Calculations on a surface Hf atom (bonded to 3 O and 4 F, and to O of the adsorbate; 2.1 Å below the adsorbate-free surface's top heavy atom) beside intact adsorbed acetic acid on fluorinated monoclinic HfO2(-111) with a surface F density of 18.3 × 10¹⁴ cm⁻² (areal coverage of 0.76 per square nanometer) with HSE06 ΔSCF on r2SCAN+rVV10 geometries (remark: its lab check passed, but had no case like this; the surface is metastable, as it has a lower form; a bond of the surface opens; less sure for a transition metal in a compound) yield a XPS chemical shift of Hf 4f7/2 from the substrate component of 1.09 eV.

Calculations on a Hf atom (in C6H17HfN2; bonded to H and 2 N, and to 2 O of the surface) of the adsorbed product of the step O-Hf(NEtMe)3* + H2 → O-HfH(NEtMe)2* + HNEtMe (earlier: Hf(NEtMe)4 binds at O-H and loses NEtMe as HNEtMe) on SiO2(101) (α-cristobalite, single SiOH: 4.9 nm⁻²) (areal coverage of 0.61 per square nanometer) with HSE06 ΔSCF on r2SCAN+rVV10 geometries (remark: not checked against measurements; the product may have lower forms; less sure for a transition metal in a compound) yield a ΔBE(Hf 4f7/2) vs. Hf bonded to 4 N in Hf(NEtMe)4(g) of 0.80 eV.